Simulation summary

Formula, System, Functional, Remark, Result
bare α-Al2O3(0001), "surface Al atom (bonded to 3 O, and to C of the adsorbate; 0.7 Å above the adsorbate-free surface's top heavy atom) beside reacted SiMe3(OMe) (split into C3H9OSi (on Al and O) and CH3 (on Al)), coverage 0.73 per nm²", r²SCAN ΔSCF on r²SCAN+rVV10 geometries, "its lab check passed, but had no case like this; its calibration, in a metal, may not carry over; other products may be lower", BE(Al 2p3/2) relative to E_vac of the surface prior to adsorption (single-line experimental calibration) 77.98 eV
clean AlN(10-10) slab, "surface Al atom (bonded to 3 N, and to C of the adsorbate; 0.1 Å below the adsorbate-free surface's top heavy atom) beside intact adsorbed MgCp2, at a coverage of 1.08/nm²", PBEsol ΔSCF on r²SCAN+rVV10 geometries, "its lab check passed, but had no case like this; partly dissociated, with a bond stretched by over 18%; its calibration, in a metal, may not carry over", BE(Al 2p3/2) relative to E_vac of the surface prior to adsorption (single-line experimental calibration) 78.26 eV
clean RuAl(110) slab, "surface Al atom (bonded to 6 Ru and 3 Al, and to Cl of the adsorbate; level with the adsorbate-free surface's top heavy atom) beside reacted SiMe3Cl (split into C2H6Si (on Ru), CH3 (on Ru) and Cl (on Al and Ru)), at a coverage of 1.00/nm²", RPBE ΔSCF on r²SCAN+rVV10 geometries, "its lab check passed, but had no case like this; its calibration, in a metal, may not carry over; other products may be lower", aluminum 2p3/2 electron binding energy below the Fermi level after calibration against a single experimental peak 72.30 eV